Computed values

B4 zinc oxide, (Na(Zn)–S(O)) defect complex, charge +3, C1 but nearly Cs symmetry, local vibrational mode: the 2nd highest of 6 found about its light atoms, an asymmetric O-S-O stretch
functional: r2SCAN
remark: its lab check passed, but had no case like this; further local modes may be missing
harmonic frequency shift Δω for ³⁴S relative to ³²S at the defect's sulfur site: -7.7 1/cm